{"compound": "tetragonal URuSn₅", "space_group": "P4/mmm", "method": "MACE-MPA-0 (machine-learned potential)", "bulk modulus [GPa]": 88}